DFT results

YMg₉Zn₃ (space group C2/m) was studied in r²SCAN, where its g(EF) equals 0.30 per eV per atom.

Within r²SCAN+rVV10, C₁₀H₈CoN₂S₂ (space group C2/c) is found to have an electron band mass of 41.00 m0.

MnFeZn (space group I4mm) was studied in r²SCAN, where its g(EF) equals 0.42 per eV per atom.

Rb₃Mg₂PaSe₆ (space group C2/m) was studied in r²SCAN+rVV10, where its EFG Vzz (Mg) equals 0.106 ×10²¹ V/m², its EFG asymmetry (Mg) equals 0.49, its modulus of the magnesium nuclear quadrupole coupling e²Qq/h equals 0.508 MHz, its highest nuclear quadrupole resonance frequency of magnesium equals 0.146 MHz, its EFG Vzz (Pa) equals 9.70 ×10²¹ V/m² and its EFG asymmetry (Pa) equals 0.04.

Within r²SCAN+rVV10, BaCe₄S₈ (space group C2/m) is found to have an avg. Bader vol. (Ba) of 29.8 Å^3, an avg. Bader vol. (Ce) of 19.8 Å^3 and an avg. Bader vol. (S) of 35.2 Å^3.

Y₃Mg₇Ru (space group P6₃/mmc) was studied in r²SCAN, where its E_f equals -0.2 eV atom⁻¹.

BiScS3 (space group R3c) was studied in r²SCAN, where its electron band mass equals 1.00 m0.

KBeH₃ (space group P2₁/c) was studied in r²SCAN, where its hole effective mass along the c axis equals 0.74 m0, its hole effective mass along the b axis equals 1.6 m0 and its mh* normal to the bc plane equals 2.0 m0.

Y₃O₂F₅ (space group Pnma) was studied in r²SCAN, where its EFG Vzz (O) equals -0.76 ×10²¹ V/m², its EFG asymmetry (O) equals 0.65, its modulus of the oxygen nuclear quadrupole coupling e²Qq/h equals 0.468 MHz and its highest nuclear quadrupole resonance frequency of oxygen equals 0.131 MHz.

GdAuSe₂ (space group P-42₁m) was studied in HSE06, where its calculated min. direct gap equals 1.10 eV and its calculated band-gap energy (incl. SOC) equals 1.09 eV.

Within r²SCAN, FeRh₁₅Ir₄ (space group P4/mmm) is found to have an average Bader charge of Fe of 0.76 e, an average Bader charge of Rh of -0.01 e and an average Bader charge of Ir of -0.17 e.

Within r²SCAN+rVV10, Hf₂TiSe₆ (space group C2/m) is found to have an EFG Vzz (Hf) of -6.12 ×10²¹ V/m², an EFG asymmetry (Hf) of 0.12, a modulus of the hafnium nuclear quadrupole coupling e²Qq/h of 499 MHz, a highest nuclear quadrupole resonance frequency of hafnium of 107 MHz, an EFG Vzz (Ti) of -1.71 ×10²¹ V/m² and an EFG asymmetry (Ti) of 0.09.

C₂₈H₂₂N₄ (space group P-1) was studied in r²SCAN+rVV10, where its average Bader charge of C equals 0.08 e, its average Bader charge of H equals 0.05 e and its average Bader charge of N equals -0.81 e.

Within r²SCAN+rVV10, KLi3U2Se6 (space group C2/m) is found to have an avg. Bader vol. (K) of 20.1 Å^3, an avg. Bader vol. (Li) of 4.3 Å^3, an avg. Bader vol. (U) of 21.0 Å^3 and an avg. Bader vol. (Se) of 38.4 Å^3.

Within r²SCAN+U, Tl₂GaCrF₆ (space group Pmmn) is found to have an E_f of -2.4 eV atom⁻¹.

Within r²SCAN, La2RhIrP2O2 (space group P-4m2) is found to have an average interband ε₂ between 800 and 2500 nm of 5.4.